Task: estimate the r2SCAN result for a single W atom inserted into an amorphous SiN:H network with 20 at.% H (charge +2, mean over cells' lowest sites) (remark: this method missed its lab check; the glass is a bond-switching model).
Answer: NN distance around W 1.74 Å